First-principles data

Calculations on an O atom (bonded to C, and to Al of the surface) of intact adsorbed acetic acid on hydroxyl-terminated alpha-Al<sub>2</sub>O<sub>3</sub>(0001) with 5.1 terminal and 5.1 bridging OH groups per square nanometer (surface concentration Γ = 0.73 nm⁻²) with r²SCAN on r²SCAN+rVV10 geometries (remark: a bond of the surface opens) yield a ground-state Bader charge of O of -1.33 e, an atoms-in-molecules (AIM) charge on O with the core vacancy present and its charge counted of -0.77 e and a Bader electrons gained by the adsorbate upon core-hole creation (overestimates the charge transfer) of 0.16. With r²SCAN on r²SCAN+rVV10 geometries, we obtain for a surface O atom (bonded to Si, and to Sb of the adsorbate; 0.3 Å below the adsorbate-free surface's top heavy atom) beside the adsorbed product of the step O-Sb(OEt)2* + H → O-Sb(OEt)* + EtOH (earlier: Sb(OEt)3 binds at O-H and loses OEt as EtOH) on α-cristobalite SiO<sub>2</sub>(101) surface with 4.9 single silanol groups per nm² (surface concentration Γ = 0.61 nm⁻²) (remark: the product may have lower forms; less sure, as electrons probably drifted into a level that the hole pulls down) an atoms-in-molecules (AIM) charge on O with the core vacancy present and its charge counted of -0.86 e. Calculations on a Hf atom occupying a La lattice site complexed with a Ge atom occupying a La lattice site in A-type lanthanum oxide (charge state +2) with r²SCAN yield a Bader charge on a single O atom at 3.8 Å from the defect centre of -1.40 e, a ⟨q<sub>Bader</sub>⟩ over 2 O atoms at 4.4 Å from the defect centre of -1.39 e and a Bader charge on a single O atom at 5.2 Å from the defect centre of -1.40 e. With r²SCAN, we obtain for Li in an interstitial position complexed with a C atom occupying an O lattice site in monoclinic hafnium oxide (net charge -1, at the O lattice position having 4 Hf atoms 2.14 to 2.25 Å away) a Bader charge on a single O atom at 2.7 Å from the defect centre of -1.35 e, a Bader charge on a single Hf atom at 3.2 Å from the defect centre of 2.51 e, a Bader charge on a single O atom at 3.3 Å from the defect centre of -1.34 e, a Bader charge on a single Hf atom at 3.5 Å from the defect centre of 2.61 e, a Bader charge of one O atom 3.6 Å from the defect center (lower value of the 2 types at that distance) of -1.35 e and a Bader charge of one O atom 3.6 Å from the defect center (higher value of the 2 types at that distance) of -1.29 e.